Calculated properties

According to PET-MAD-S 1.6 (machine-learned potential), PbCd2SSe2 [P-3m1] (+2.4% (0001) biaxial strain) has a lowest optical phonon at the zone centre (negative if imaginary) of 29.62 cm⁻¹. According to PW91, hexagonal nickel(II) telluride (+1% (0001) biaxial strain) has a lowest optical phonon at the zone centre (negative if imaginary) of 47.96 cm⁻¹. At the PBE level, ordered Mg0.5Zn0.5O [R-3m] (under uniaxial strain of -1.2% in the [0001] direction) shows a lowest optical phonon at the zone centre (negative if imaginary) of 157.8 cm⁻¹ and a mean electronic relative permittivity of 4.053. According to Stillinger-Weber (force field), Hg4TeSe2S [P-42m] has a lowest optical phonon at the zone centre (negative if imaginary) of 58.56 cm⁻¹.